Calculated properties

Within PBE+D3(BJ), hexagonal WSeTe (P63mc, no. 186) (under biaxial strain of -0.75% in the (0001) plane) is found to have a strain normal to the (0001) plane of 0.310 %.
Within DFT (PBEsol), rhombohedral Co4SiGe3 (R3, no. 146) (under biaxial strain of +2% in the (0001) plane) is found to have a strain normal to the (0001) plane of -1.331 %.
trigonal GeC (P3m1, no. 156) (under biaxial strain of -4.5% in the (0001) plane) was studied in DFT (r2SCAN), where its strain normal to the (0001) plane equals 1.070 %.
Within DFT (PBE), 2D layered Cs3Sb2I9 (under biaxial strain of +0.8% in the (0001) plane) is found to have a strain normal to the (0001) plane of -0.572 %.
trigonal CrMo5Ti2N8 (P3m1, no. 156) (under biaxial strain of +2% in the (0001) plane) was studied in DFT (PBE), where its strain normal to the (0001) plane equals -1.105 %.
Within DFT (PBEsol), trigonal SiGe3 (P3m1, no. 156) (under biaxial strain of +2% in the (0001) plane) is found to have a strain normal to the (0001) plane of -0.653 %.
Within DFT (r2SCAN), hexagonal Nb2SrBa3O9 (P63/mmc, no. 194) (under biaxial strain of -2.25% in the (0001) plane) is found to have a strain normal to the (0001) plane of 1.982 %.
trigonal Hf2S2TeSe (P3m1, no. 156) (under biaxial strain of +1.2% in the (0001) plane) was studied in PBE+D3(BJ), where its strain normal to the (0001) plane equals -0.519 %.
Within DFT (PBEsol), trigonal Sn3C2Ge (P3m1, no. 156) (under biaxial strain of -1.2% in the (0001) plane) is found to have a strain normal to the (0001) plane of 0.717 %.
Within DFT (PBEsol), hexagonal Hg3Li (P63/mmc, no. 194) (under biaxial strain of +2.4% in the (0001) plane) is found to have a strain normal to the (0001) plane of -2.902 %.
TiHf3C3N (R3m) (+1% biaxial strain in the (0001) plane) was studied in DFT (PBEsol), where its strain normal to the (0001) plane equals -0.523 %.
Within DFT (PBEsol), rhombohedral AlNi2Ti2Sb (R3m, no. 160) (under biaxial strain of +1.6% in the (0001) plane) is found to have a strain normal to the (0001) plane of -1.079 %.
trigonal Sn3Se4Te2 (P-3m1, no. 164) (under biaxial strain of +1% in the (0001) plane) was studied in PBE+D3(BJ), where its strain normal to the (0001) plane equals -1.532 %.
trigonal AlGaN2 (P3m1, no. 156) (under biaxial strain of -1% in the (0001) plane) was studied in DFT (PBEsol), where its strain normal to the (0001) plane equals 0.502 %.
trigonal PtHfSe3Te (P3m1, no. 156) (under biaxial strain of -1% in the (0001) plane) was studied in PBE+D3(BJ), where its strain normal to the (0001) plane equals 0.870 %.
Within DFT (PBEsol), rhombohedral AlScO3 (R3, no. 146) (under biaxial strain of -1% in the (0001) plane) is found to have a strain normal to the (0001) plane of 0.789 %.
Within DFT (LDA), rhombohedral GaInAsSb (R3m, no. 160) (under biaxial strain of +2% in the (0001) plane) is found to have a strain normal to the (0001) plane of -1.214 %.
Within PBE+D3(BJ), hexagonal WNbSe4 (P-6m2, no. 187) (under biaxial strain of -2.4% in the (0001) plane) is found to have a strain normal to the (0001) plane of 0.875 %.
trigonal VMo3S7Se (P3m1, no. 156) (under biaxial strain of -1.5% in the (0001) plane) was studied in rev-vdW-DF2, where its strain normal to the (0001) plane equals 0.664 %.
Within DFT (r2SCAN), SnGe (P3m1) (+2% biaxial strain in the (0001) plane) is found to have a strain normal to the (0001) plane of -0.723 %.
Within DFT (PBEsol), hexagonal Ni3Mn3AsP2 (P-6, no. 174) (under biaxial strain of +1.2% in the (0001) plane) is found to have a strain normal to the (0001) plane of -1.370 %.
Within DFT (PBE), 21R-SiC (R3m, no. 160) (under biaxial strain of +2.4% in the (0001) plane) is found to have a strain normal to the (0001) plane of -0.432 %.
Within DFT (PBEsol), hexagonal Mo2WN3 (P63/mmc, no. 194) (under biaxial strain of -1.6% in the (0001) plane) is found to have a strain normal to the (0001) plane of 0.970 %.
trigonal Ga3InSe3S (P3m1, no. 156) (under biaxial strain of +0.8% in the (0001) plane) was studied in PBE+D3(BJ), where its strain normal to the (0001) plane equals -0.578 %.